Simulation summary

When inward diffusion of O at the Si/Ti-terminated C54-TiSi2(131) surface (axes a < b < c, 1.4 O atoms/nm², from its most stable site up to 2.15 Å deep to that 2.15 to 4.3 Å deep) is calculated with rev-vdW-DF2 (remark: not checked against measurements; run without spin, though it may be magnetic; a lower route may have been missed; not the effective barrier, as the route passes a lower minimum that would trap the atom), the energy of the saddle point relative to the starting site, without zero-point energy is 1.10 eV. We ran HISS on P on Si's site with added H near the interface of HfO2 on Si(001) (8.5 Å into the Si from interface 1, the upper (001) face of Si against HfO2) (remark: one site in one model; the passivant doesn't stay bonded at the defect; the same calculation in HSE06 missed its lab check) and found that its trap energy E_T − E_V for the +2/0 transition, referenced to the Si valence band is 0.50 eV. When the COH* → CO* + H* step on Al-terminated D0₂₃-ZrAl3(110) is calculated with r2SCAN+rVV10//rev-vdW-DF2 (remark: the same calculation in rev-vdW-DF2 missed its lab check), the intrinsic activation energy of the surface step, from the adsorbed reactant is 0.63 eV. We ran r2SCAN+rVV10 on r2SCAN geometries on a single Sr impurity in organosilicate low-k glass (SiCOH) with one methyl group for each three Si (energetically preferred site of each cell, arithmetic mean over cells) (remark: not checked against measurements; the glass is a bond-switching model) and found that its (+2/0) level relative to the valence band maximum is 3.84 eV. When MoOCl3* → MoCl3* + O* on Mo(110) precovered with 3.6 C2H5/nm² (in-plane cell area 1.12 nm²) is calculated with rev-vdW-DF2 (remark: this method missed its lab check on clean surfaces' barriers; it may split as it lands; the layer rearranges into a higher form than its reference, and a lower one may exist; only an estimate, as no saddle converged), the intrinsic activation energy of the surface step, from the adsorbed reactant is 0.28 eV. When the fourth transition state in the aqueous cleavage of the Zr-O bond of Zr(OH)3-OZr(OH)3 (a cluster model of ZrO2) by H2SO4 (3 further explicit waters, etchant at 1 mol/L, its parts already together, a path on which the metal first binds the new group; at this point: Zr-O breaks) is calculated with B3LYP-D4/C-PCM, the Zr-O bond distance (bond to the leaving group) is 3.048 Å and the magnitude of the imaginary vibrational frequency is 73 cm-1. We ran HSE06 (partly with r2SCAN force constants) + T-matrix and Boltzmann transport on aluminum at an interstitial site (Al_i) in zincblende boron phosphide (defect charge +2, spin moment 1 μ_B, phonon-electron scattering not included) (remark: the same calculation in r2SCAN missed its lab check on dopants that give free carriers; leaves out scattering by the defect's spin or reorientation; from a small supercell, whose images affect the defect strongly; the force constants are rough) and found that its concentration of defects at which the phonon thermal conductivity at room temperature falls by 10% is 4.3e+18 cm⁻³ and its concentration of defects at which the phonon thermal conductivity at room temperature falls by 50% is 7e+19 cm⁻³. When In-site-doped InN (P63mc, [C]/([C]+[In]) = 6.25%, N_C = 2.0×10²¹ cm⁻³) (neutral-dopant supercell, cell held at the pristine r2SCAN lattice, mirror-only site symmetry, spin-orbit coupling omitted) is calculated with HSE06 on r2SCAN geometries (remark: not checked against measurements), the calculated host E_g without dopants is 0.668 eV. We ran r2SCAN+rVV10 on the band of the antisymmetric N-C stretch of CH3 bonded to N (mixed with the rock of CH3 bonded to C; 2 modes per cell) at the reacting site after the step O-H* + Mo(NtBu)2(NMe2)2 → O-Mo(NtBu)2(NMe2)* + HNMe2 on (101)-oriented alpha-cristobalite SiO2 with 4.9 Q3 Si-OH surface sites per nm² (in-plane cell area of 1.6 nm²) (remark: the product may have lower forms) and found that its bond length averaged over the stretching bonds is 1.453 Å, its bond-projected interatomic force constant in Cartesian coordinates is 19.7 eV/Å² and its contribution of the assigned motion to the band is 36 %. We ran HSE06 (partly with r2SCAN force constants) + T-matrix on hydrogen at the oxygen position (HO) in α-aluminum oxide (q = -1, H displaced from the lattice site on relaxation, similar to a vacancy–interstitial complex) (remark: not checked against measurements; the defect's scattering is probably a little low; a charged defect's resonance can depend on the cell's size) and found that its frequency of the lowest phonon-scattering resonance, sharp or broad, determined from scattering phase shifts is 3.8 THz. When C adsorbed at the Ni termination of δ-Ni2Si(100) (b < a < c axis convention) in the presence of 13.4 pre-adsorbed Si per nm² (in-plane cell area 1.05 nm²) is calculated with r2SCAN+rVV10//rev-vdW-DF2 (remark: the same calculation in rev-vdW-DF2 missed its lab check on clean surfaces), the formation energy with CH4(g) and H2(g) as reference states is 1.91 eV and the ΔE_ads relative to the clean surface (positive = weaker adsorption) is -0.64 eV. When hydrogen at an interstitial site (H_i) in zirconium silicate [I41/amd] (charge 0, spin 1/2, about C1 symmetry, nucleus: Zr with 8 O at 2.16 to 2.34 Å and 1 H at 2.53 Å, with the most spin) is calculated with DD-PBE0 on HSE06 geometries (remark: this charge is never the stable one), the spin-up minus spin-down electron count in the atom's Voronoi cell is 0.724 electrons.